{"compound": "hydroxylated monoclinic HfO₂(-111) surface (2.3 terminal OH/nm², 2.3 bridging OH/nm²)", "system": "Si atom (bonded to 3 O and C, and to O of the surface) of intact adsorbed Si(nPr)(OMe)3, 0.76 nm⁻² coverage", "method": "r2SCAN ΔSCF on r2SCAN+rVV10 geometries", "remark": "not checked against measurements", "core-level Si 2p3/2 binding-energy shift (relative to Si bonded to 3 O and C in gaseous Si(nPr)(OMe)3) [eV]": -0.05, "initial-state part of the Si 2p3/2 shift (relative to Si bonded to 3 O and C in gaseous Si(nPr)(OMe)3) [eV]": 1.34, "final-state (screening) part of the Si 2p3/2 shift (relative to Si bonded to 3 O and C in gaseous Si(nPr)(OMe)3) [eV]": -1.39}
{"compound": "α-cristobalite SiO2(101) with 4.9 single silanols per nm²", "system": "Si atom (in a molecule with no bond to the surface; bonded to 3 O and C) of intact adsorbed (3-aminopropyl)triethoxysilane, coverage 0.61 per nm²", "method": "PBEsol ΔSCF on r2SCAN+rVV10 geometries", "remark": "not checked against measurements", "core-level Si 2p3/2 binding-energy shift (relative to Si bonded to 3 O and C in gaseous APTES) [eV]": 0.34}
{"compound": "pristine RuAl(110)", "system": "Si atom (bonded to 2 H, and to 2 Ru of the surface) of intact adsorbed SiH2, 1.00 nm⁻² coverage", "method": "r2SCAN ΔSCF on r2SCAN+rVV10 geometries", "remark": "not checked against measurements; at best metastable, as a reacted form is lower", "core-level Si 2p3/2 binding-energy shift (relative to Si bonded to 2 H in gaseous SiH2, after adding the adsorbate-free surface's work function) [eV]": -4.85, "initial-state part of the Si 2p3/2 shift (relative to Si bonded to 2 H in gaseous SiH2, after adding the adsorbate-free surface's work function) [eV]": -0.62, "final-state (screening) part of the Si 2p3/2 shift (relative to Si bonded to 2 H in gaseous SiH2, after adding the adsorbate-free surface's work function) [eV]": -4.23}
{"compound": "hydroxylated α-Al₂O₃(1-102) substrate with 4.1 × 10¹⁴ terminal and 4.1 × 10¹⁴ bridging OH groups per cm²", "system": "Si atom (in C3H9Si; bonded to 3 C, and to O of the surface) of the adsorbed product of the step O-H* + SiMe3(NMe2) → O-SiMe3* + HNMe2, 0.82 nm⁻² coverage", "method": "r2SCAN ΔSCF on r2SCAN+rVV10 geometries", "remark": "not checked against measurements; the product may have lower forms", "core-level Si 2p3/2 binding-energy shift (relative to Si bonded to N and 3 C in gaseous SiMe3(NMe2)) [eV]": -0.72, "initial-state part of the Si 2p3/2 shift (relative to Si bonded to N and 3 C in gaseous SiMe3(NMe2)) [eV]": -0.06, "final-state (screening) part of the Si 2p3/2 shift (relative to Si bonded to N and 3 C in gaseous SiMe3(NMe2)) [eV]": -0.66}
{"compound": "clean surface of InGaZnO₄ in the amorphous phase", "system": "Si atom (bonded to 4 F, and to 2 O of the surface) of intact adsorbed SiF4, 0.86 nm⁻² coverage", "method": "HSE06 ΔSCF on r2SCAN+rVV10 geometries", "remark": "not checked against measurements; one small patch, and a learned potential made the glass", "core-level Si 2p3/2 binding-energy shift (relative to Si bonded to 4 F in gaseous SiF4) [eV]": -2.56}
{"compound": "clean (111) surface of copper", "system": "Si atom (in SiH3; bonded to 3 H, and to 3 Cu of the surface) of the adsorbed product of the step SiH4 → SiH3* + H*, 1.14 nm⁻² coverage", "method": "RPBE ΔSCF on r2SCAN+rVV10 geometries", "remark": "not checked against measurements; the product may have lower forms", "core-level Si 2p3/2 binding-energy shift (relative to Si bonded to 4 H in gaseous SiH4, after adding the adsorbate-free surface's work function) [eV]": -2.84}
{"compound": "bare Mo(110)", "system": "Si atom (bonded to 4 Cl) of intact adsorbed SiCl4, coverage 0.89 per nm²", "method": "r2SCAN ΔSCF on r2SCAN+rVV10 geometries", "remark": "not checked against measurements; at best metastable, as a reacted form is lower", "core-level Si 2p3/2 binding-energy shift (relative to Si bonded to 4 Cl in gaseous SiCl4, after adding the adsorbate-free surface's work function) [eV]": -2.29, "initial-state part of the Si 2p3/2 shift (relative to Si bonded to 4 Cl in gaseous SiCl4, after adding the adsorbate-free surface's work function) [eV]": 1.18, "final-state (screening) part of the Si 2p3/2 shift (relative to Si bonded to 4 Cl in gaseous SiCl4, after adding the adsorbate-free surface's work function) [eV]": -3.47}